First-principles data

1. Ta-Be compound TaBe [Cmcm], (010) facet: r2SCAN surface energy 2.85 J/m²
2. Ca3Al2N4 [C2/c]: r²SCAN+rVV10 density 3.23 g/cm³, energy above competing phases -13 meV/atom, cohesive energy 5.09 eV/atom [experiment: Ca3Al2N4 (monoclinic, first polymorph): density 3.097 g/cm³ (single crystal, calculated from X-ray cell)]
3. half-Heusler ThRhSb: HSE06 calculated band gap 1.18 eV
4. Br1 Ca2 H3 [P3̄m1]: HSE06 calculated band gap 2.55 eV
5. hafnium palladium germanide (HfPdGe) [P2₁/m], (113) facet: r2SCAN work function 4.41 eV
6. InAlO3 [P63/mmc], (10-10) surface: r2SCAN semilocal electron affinity 3.16 eV, semilocal ionisation energy 6.25 eV
7. yttrium zirconium nitride (Y₂Zr₂N₃) [C2/m]: r2SCAN energy of formation -1.67 eV per atom
8. potassium thallium sulfide (KTlS₃) [Cmc2₁]: r²SCAN+rVV10 density 4.34 g/cm³, energy above competing phases 15 meV/atom, cohesive energy 3.11 eV/atom
9. Sm-Zr-Pt compound SmZrPt₆ [P4/mmm], (113) facet: r2SCAN work function 4.43 eV
10. As2 Cu1 Ga3 Te2 [P4̄m2]: HSE06 calculated least direct gap 0.93 eV
11. gallium vanadium oxide (Ga₃VO₆) [Ia3̄]: r²SCAN+U largest atomic moment 1.55 μB, magnetisation 0.00 T, lead of parallel spins over the best other order -4 meV per magnetic atom
12. Pd-Au compound Pd₂Au₇ [P3̄1m]: r2SCAN shear modulus 29 GPa, Young's modulus 82 GPa
13. Hf6Al2N [Fm-3m], dilute Fe solute: r2SCAN heat of solution of Fe 0.44 eV, heat of solution of Fe at saturation 0.81 eV, change of volume by one atom of Fe -2.0 Å³
14. barium silicofluoride [R3̄m]: a search for hops corrected in HSE06 (with a learned potential, which alone relaxed some or all structures) migration barrier for F by vacancies in all three directions, by HSE06 1.092 eV
15. Bi2Sb2S3 [R-3m], (10-11) surface: r²SCAN+rVV10 (remark: perhaps lowered by a distortion) surface energy 0.47 J/m²
16. terbium nickel germanide (TbNiGe₂) [Immm]: r2SCAN shear modulus 66 GPa, Young's modulus 165 GPa